Calculated properties

1. CuAl2(P2O7)2 (P21/c): r²SCAN+U Al quadrupolar coupling constant C$_Q$ (absolute value) 2.71 MHz, highest-frequency Al NQR line 0.792 MHz
2. SrAuIn (P-6m2): r2SCAN meta-GGA In quadrupolar coupling constant C$_Q$ (absolute value) 316 MHz, highest-frequency In NQR line 52.7 MHz
3. Pt$_2$PdGe (No. 69): r2SCAN meta-GGA Ge quadrupolar coupling constant C$_Q$ (absolute value) 29.5 MHz, highest-frequency Ge NQR line 4.90 MHz
4. La2Mg2Rh4B (I4/mmm): r2SCAN meta-GGA Mg quadrupolar coupling constant C$_Q$ (absolute value) 1.90 MHz, highest-frequency Mg NQR line 0.571 MHz, V$_{zz}$(Rh) -6.11 ×10²¹ V/m², η$_Q$(Rh) 0.94, V$_{zz}$(B) 1.60 ×10²¹ V/m², η$_Q$(B) 0.00
5. Ba$_3$SrTa$_2$O$_9$ (No. 164): r2SCAN meta-GGA Ta quadrupolar coupling constant C$_Q$ (absolute value) 599 MHz, highest-frequency Ta NQR line 128 MHz
6. RbNaInCl$_3$ (No. 11): r²SCAN+rVV10 Na quadrupolar coupling constant C$_Q$ (absolute value) 1.91 MHz, highest-frequency Na NQR line 1.02 MHz, V$_{zz}$(In) -10.4 ×10²¹ V/m², η$_Q$(In) 0.02, In quadrupolar coupling constant C$_Q$ (absolute value) 194 MHz, highest-frequency In NQR line 32.3 MHz
7. Fr$_3$Cu$_3$Sb$_2$ (No. 166): r²SCAN+rVV10 Sb quadrupolar coupling constant C$_Q$ (absolute value) 1.05 MHz, highest-frequency Sb NQR line 0.315 MHz
8. Zr$_4$MnIr$_3$ (No. 139): r2SCAN meta-GGA Mn quadrupolar coupling constant C$_Q$ (absolute value) 2.05 MHz, highest-frequency Mn NQR line 0.615 MHz
9. Ca$_6$AlSb$_2$ (No. 189): r²SCAN+rVV10 Sb quadrupolar coupling constant C$_Q$ (absolute value) 68.4 MHz, highest-frequency Sb NQR line 20.5 MHz
10. Zn2In2Bi (P4/mbm): r2SCAN meta-GGA In quadrupolar coupling constant C$_Q$ (absolute value) 138 MHz, highest-frequency In NQR line 22.8 MHz, V$_{zz}$(Bi) -20.5 ×10²¹ V/m², η$_Q$(Bi) 0.00, Bi quadrupolar coupling constant C$_Q$ (absolute value) 210 MHz, highest-frequency Bi NQR line 34.9 MHz
11. SrSc$_2$O$_4$ (No. 63): r2SCAN meta-GGA Sc quadrupolar coupling constant C$_Q$ (absolute value) 20.1 MHz, highest-frequency Sc NQR line 4.07 MHz
12. TiCu3Zn4 (P4/mmm): r2SCAN meta-GGA Zn quadrupolar coupling constant C$_Q$ (absolute value) 5.74 MHz, highest-frequency Zn NQR line 1.70 MHz